r2SCAN predicts that BaNiC2 (P4/mmm, #123) has a total magnetic moment per atom of 0.00 μB/atom.
r2SCAN+rVV10 predicts that BiNiO2F (P4mm, #99) has a total magnetic moment per atom of 0.00 μB/atom.
r2SCAN predicts that CaB2O4 (Pa-3, #205) has a total magnetic moment per atom of 0.00 μB/atom.
r2SCAN+U predicts that GaTi3O6 (P1, #1) has a total magnetic moment per atom of 0.00 μB/atom.